DFT results

[DFT (PBE)] Co4Mn3Al (Im-3m): density of electronic states g(E) within roughly 0.2 eV on either side of the Fermi level = 0.565 states/eV per atom, degree of spin polarisation around EF = 86.87 %, maximum spin magnetic moment on a single atom = 2.625 μB
[DFT-LDA] K4CuCrS4 (I222), +2% biaxial strain in the (001) plane: net spin moment = 0.30 μ_B/atom